DFT results

bare Rh(111), surface Rh atom (bonded to 9 Rh, and to Sn of the adsorbate; level with the adsorbate-free surface's top heavy atom) beside reacted Sn(NMe2)4 (split into C6H18N3Sn (on Rh) and C2H6N (on Rh)), coverage 1.01 per nm² | r²SCAN+rVV10 (remark: other products may be lower) | shortest Rh-Rh bond distance 2.63 angstrom | maximum Rh–Rh bond length 2.79 angstrom | surface–adsorbate Rh–Sn bond length 2.50 angstrom
one W atom on free-standing monolayer 1H-MoS2 with three empty S columns about one ring, at the transition state for passing through | r²SCAN+rVV10 | distance from the sheet's mid-plane 0.00 angstrom | QTAIM charge of W 0.11 e | Hirshfeld atomic spin moment, W 0.33 μ_B | total magnetisation 0 μ_B | nearest-neighbour W–Mo distance 2.31 angstrom | distortion energy of the sheet 1.65 eV
amorphous SiO2 surface with an OH density of 4.1 nm⁻², reaction O-H* + HfI4 → O-HfI3* + HI at a full inhibitor layer of bis(dimethylamino)dimethylsilane (bound by SiMe2(NMe2)2 + H* → SiC4H12N* + C2H7N; 2.1 per nm²), less one molecule per cell,, 10 Pa gas pressure, 1.45 nm² cell | transition-state theory on optB88-vdW//r²SCAN+rVV10 (remark: not checked against measurements; an unconfirmed saddle; one patch of a glass that a learned potential made; the reference layer relaxed to a lower form; the slab has a lower form; with estimated vibrations) | Arrhenius activation energy of the reaction from the adsorbed state at 250 °C 0.43 eV | log10 of the rate constant from the adsorbed state in s⁻¹ at 250 °C 9.0 | decadic logarithm of the reverse reaction rate constant, k in s⁻¹, at 250 °C 10.1 | log10 of the reactive uptake coefficient at 250 °C -1.4
hexagonal silicon carbide (SiC) (P63mc), Na interstitial at the Si-core 90° basal Shockley partial dislocation, 4H polytype, Burgers vector 1/3⟨1-100⟩, line along ⟨11-20⟩, glide plane (0001), core structure: glide set, with the double-period reconstruction, one defect per 12.3 Å of line | HSE06 on r²SCAN geometries (remark: the same calculation in r2SCAN missed its lab check in Si) | dislocation binding energy for a Fermi level 0.6 eV above the valence band maximum, positive if attractive 1.88 eV | dislocation binding energy for a Fermi level 2.91 eV above the valence band maximum, positive if attractive 1.88 eV